Calculated properties

With r2SCAN, we obtain for LaTeS (space group #129) a volume of 27 Å³ per atom.
Calculations on Th₂SiH₂S (space group #164) with r2SCAN yield a volume of 18 Å³ per atom.
With r2SCAN, we obtain for ordered Mg₀.₂Zn₀.₈Se (space group #156) a volume of 23 Å³ per atom.
With r2SCAN, we obtain for Nb3InN (space group Cmcm) a volume of 16 Å³ per atom.